Q: What does RPBE//r2SCAN+rVV10 give for the reaction O-B(OMe)2* + H2O → O-B(OH)(OMe)* + MeOH (co-reactant's ligand exchange; following O-H* + B(OMe)3 → O-B(OMe)2* + MeOH; the grafted B is bonded to one O of the surface) on α-cristobalite SiO2(101) with 4.9 single silanols per nm² (1.63 nm² cell) (remark: r2SCAN+rVV10 missed its lab check on barriers; a higher saddle may lie on the way)?
A: The barrier height ΔE‡ referenced to the adsorbed reactant state is 0.97 eV, the transition state energy ETS referenced to the non-interacting reactants is 0.60 eV, the reverse barrier from the adsorbed products is 0.77 eV and the largest energy rise from any state to any later state along the reaction coordinate, including product desorption is 0.97 eV.

Task: estimate the HSE06-D3(BJ)//r2SCAN+rVV10 with a ωB97M-V cluster correction result for the etch step (*N)2SiF2 + HCl(g) → (*N)SiClF2 + *NH (HCl breaking the Si-N back bond; once the site has reacted with 1 HF) on (10-10)-oriented β-Si3N4 covered by NH2 and NH species at respective areal densities of 4.5 and 4.5 per nm² (1.32 nm² slab model) (remark: r2SCAN+rVV10 missed its lab check on barriers; a higher saddle may lie on the way; a proton is already shared or passed in the adsorbed state; the saddle covers only a later part of the step).
Answer: ΔE‡ relative to the adsorbed reactants 2.41 eV

Q: What does r2SCAN+rVV10 give for the etch step F(g) → F (on its neighbour Si), with the surface's Si-Si parted (the first reaction of F• near the Si-Si back bond of (*Ge)(*Si)SiF2; once the site has reacted with 1 F2; Ge in place of one of the site's Si neighbours) on Si(100)-(2×1):F with one F on each dimer atom (A = 1.18 nm² per surface cell) (remark: this method missed its lab check on barriers; another bond may react more easily; no saddle was found; semilocal DFT tends to lower or remove radicals' barriers)?
A: The activation barrier from the start of the path is 0.00 eV.

Task: estimate the rev-vdW-DF2//r2SCAN+rVV10 result for the reaction GaCH3* → Ga* + CH3* (decomposition of an adsorbed fragment; the group's CH3 moves to a surface Ge atom that is three or more bonds from its site) bridging neighbouring atoms of two dimers in one row (Ge and Ge) on otherwise adsorbate-free Ge(001)-(2×1) (lateral cell area of 2.56 nm²) (remark: r2SCAN+rVV10 missed its lab check on barriers).
Answer: activation barrier 0.54 eV and barrier for the reverse reaction 0.93 eV